At the DFT-r2SCAN level, MgInGa4 [Immm] shows an occupation n_4p per Ga atom of 2.3 and a Ga 4p-band center vs. EF (occupied states) of -3.62 eV.
According to DFT-HSE06, Ba2AgO [P21/c] has a theoretical band gap Eg of 0.00 eV.
According to DFT-r2SCAN, CaSrGe2N4 [I-4] has an E_hull of 27 meV atom⁻¹, a crystal binding energy relative to isolated atoms of 4.59 eV atom⁻¹ and a density ρ of 4.97 g/cm³.
At the DFT-r2SCAN level, La5RhAg4 [P4/mmm] shows an occupation n_5d per La atom of 2.2, a La 5d-band center vs. EF (occupied states) of -1.86 eV, an occupation n_4f per La atom of 0.2, a La 4f-band center vs. EF (occupied states) of -1.61 eV, an occupation n_4d per Rh atom of 8.4 and a Rh 4d-band center vs. EF (occupied states) of -2.27 eV.
At the DFT-r2SCAN level, Sc3ZnC [Pm-3m] shows a mean atomic volume of 18.1 Å^3/atom.
At the DFT-r2SCAN level, Ni2RhCu [I4/mmm] shows a N(EF) of 0.96 per eV per atom.
At the DFT-r2SCAN level, Al4ScLa [R-3m] shows a mean atomic volume of 20.4 Å^3/atom.
At the DFT-r2SCAN level, ZrAsSe [Immm] shows a Se 4p-band center vs. EF (occupied states) of -3.02 eV.
At the r2SCAN+rVV10 shifted to the HSE06 gap level, BaSCl [Immm] shows a RI at 589 nm (along a) of 1.90, a refractive index at 589 nm for light polarized along b of 1.95 and an index of refraction along c at a wavelength of 589 nm of 1.88.
According to DFT-r2SCAN, SnPd4B [Cmc2_1] has an average partial charge on palladium by Bader partitioning of -0.24 e, an average partial charge on tin by Bader partitioning of 0.73 e and an average partial charge on boron by Bader partitioning of 0.24 e.
According to DFT-r2SCAN, Sn3AlZr12 [P4/mmm] has a hyperbolic bandwidth of 0.00 eV and a mean ε2 over 800–2500 nm (interband only, no Drude term) of 47.
At the DFT-r2SCAN level, InBS2 [R-3m] shows a mean atomic volume of 20.9 Å^3/atom.
At the DFT-r2SCAN level, Mg5Si2O8F2 [P21/c] shows a linear pressure coefficient of Eg of 58.2 meV/GPa, a theoretical V(dE_g/dV) of -7.23 eV, a theoretical rate of change of the minimum vertical gap with the natural logarithm of volume of -7.23 eV and an incompressibility K of 124 GPa.
According to r2SCAN+U, NaCo2TeO6 [R3] has a mean atomic volume of 10.9 Å^3/atom.
At the DFT-r2SCAN level, the Mössbauer signal from 193Ir nuclei in IrCo3Hf2 [R-3m] shows an iridium isomer shift referenced to metallic iridium of 1.48 mm/s.
At the r2SCAN+rVV10 level, NpK2Rb3S6 [C2/m] shows a normalized first moment of the occupied Np 5f projected density of states about the VBM of -1.12 eV, an occupation n_3p per S atom of 4.7 and a normalized first moment of the occupied S 3p projected density of states about the VBM of -1.30 eV.
At the DFT-r2SCAN level, CuSbS [Pmn2_1] shows an average partial charge on copper by Bader partitioning of 0.35 e, an average partial charge on antimony by Bader partitioning of 0.47 e and an average partial charge on sulfur by Bader partitioning of -0.82 e.
According to DFT-r2SCAN, HfSc2Se4 [Cmmm] has a CIELAB lightness L* of 49, a color coordinate a* of -8, a CIELAB b* (+ yellow, − blue) of -18 and a C* of 19.
At the r2SCAN+U level, V2CoMg2O8 [Cmce] shows an elastic stiffness constant C44 of 61.5 GPa, an elastic stiffness constant C55 of 74.7 GPa and an elastic stiffness constant C66 of 62.3 GPa.
According to r2SCAN+rVV10, TaOBr3 [C2/m] has a valence-band separation Ev1 − Ev2 of 0.01 eV.
According to r2SCAN+rVV10, AgGe2SbTe4 [Fmm2] has a CIELAB lightness L* of 87, a color coordinate a* of -1, a CIELAB b* (+ yellow, − blue) of 1 and a C* of 2.
At the DFT-r2SCAN level, SnIrRhSc [I-4m2] shows a maximum ρλ over the transport axes of 67.9 ×10⁻¹⁶ Ω m².
At the r2SCAN shifted to the HSE06 gap level, Be2Na6O5 [P4_2/mnm] shows a long-wavelength limit of the optical refractive index n∞ of 1.57, an ε_inf of 2.47, a refractive index at 589 nm of 1.60, a long-wavelength Δn of 0.015, a birefringence Δn at 589 nm of 0.017 and an Abbe no. of 29.
According to DFT-r2SCAN, the Mössbauer signal from 119Sn nuclei in Sn5Ag3Sr2 [Ibam] has a mean IS (vs. CaSnO3 or SnO2) of 2.14 mm/s.
At the DFT-r2SCAN level, ScVB4 [P6/mmm] shows an occupation n_3d per Sc atom of 2.0, a Sc 3d-band center vs. EF (occupied states) of -2.86 eV, an occupation n_3d per V atom of 3.8, a V 3d-band center vs. EF (occupied states) of -3.12 eV, an occupation n_2p per B atom of 2.6 and a B 2p-band center vs. EF (occupied states) of -5.05 eV.
According to DFT-r2SCAN, Ga5HfSc2 [I4mm] has an enthalpy of formation of -0.55 eV atom⁻¹.
According to DFT-r2SCAN, OsGdB4 [Pbam] has a N(EF) of 0.14 per eV per atom.
At the r2SCAN with spin–orbit coupling level, BeRbP [C2/m] shows a SOC-induced valence-band spin splitting of 0.00 meV, a coefficient α of the SOC-induced valence-band spin splitting of 0.00 eV Å, a conduction-band spin splitting of 0.00 meV and a k-linear conduction-band spin-splitting coefficient of 0.00 eV Å.
According to r2SCAN+rVV10, C10H10Cl2O3 [P2_1] has an effective mass mn* for electrons 4° away from the c axis of 2.1 mₑ, a me*[010] of 3.2 mₑ and a me* (4° from a*) of 32 mₑ.
According to DFT-r2SCAN, NiCu [Pmmn] has a shear modulus of 68.7 GPa, a Young modulus of 184 GPa, a Poisson's ratio of 0.34, a density ρ of 9.29 g/cm³, an incompressibility K of 191 GPa and a universal elastic anisotropy (AU) of 0.49. Measurements on Cu0.5Ni0.5 (alloy, Fm-3m) find a Young's modulus of 200 GPa (film, homogeneous annealed foil, (111) texture, in-plane, microtensile test).
At the DFT-HSE06 level, CrLaSrO4 [I4mm] shows a theoretical band gap Eg of 3.70 eV.
According to r2SCAN shifted to the HSE06 gap, TiMnMg2N4 [P2/m] has a RI at 589 nm (close to the ab-plane normal) of 2.99, a refractive index at 589 nm for light polarized along b of 3.85 and a 589 nm refractive index along an indicatrix axis inclined at 5° to a of 3.86.